Calculated properties

formula, symmetry, case, theory, remark, result
Ir5LiAl4 intermetallic, "P4/mmm, tetragonal", at the lattice parameters of Ir5ZnAl4, GGA-PBEsol, -, electronic DOS in a window of about ±0.2 eV centered on the Fermi energy 0.297 states/eV per atom
LaBaS2F, "P4/nmm, tetragonal", -, revPBE0, -, calculated smallest direct gap 2.187 eV
BS, P-3m1, -, LDA, -, calculated smallest direct gap 3.135 eV
yttrium silver tin sulfide YAgSn2S4, "P2/m, monoclinic", "uniaxial ε_[001] = +2%, ε_⊥ = 0", LAK, -, calculated smallest direct gap 1.290 eV
ordered W0.25Mo0.75S2, "P-6m2, hexagonal", -, PET-OMAD-S+D3(BJ) (machine-learned potential), without LO-TO splitting, highest-frequency Γ mode without LO–TO splitting 470 cm^-1
Al2In3P2Sb3, "R3m, rhombohedral", +1.5% biaxial strain parallel to (0001), HSE, -, calculated bandgap energy 0.32 eV
Hg3PI3, "Pm, monoclinic", -, HSE, -, formation energy from the elements -0.34 eV atom⁻¹
zinc telluride, "P6_422, hexagonal", [0001] axis strained uniaxially by +0.75%, GGA-PBEsol, -, min. optical phonon freq. at Γ (imag. as negative) 43.29 cm^-1